Simulation summary

monoclinic WSSe (space group #8), ultrathin sheet, 3-layer | r2SCAN+D3(BJ) | mean NN distance 2.444 Å | height difference Δz between the highest and lowest atoms 16.28 Å | average interlayer distance d 6.422 Å